Formula	Space group	System	Method	Remark	Activation energy of diffusion at a fixed vacancy concentration [eV]
titanium nitride	No. 225	beryllium diffusing by the vacancy mechanism, on Ti's site, paired with a vacancy of Ti	PBEsol on r²SCAN geometries	the same calculation in r2SCAN missed its lab check	3.07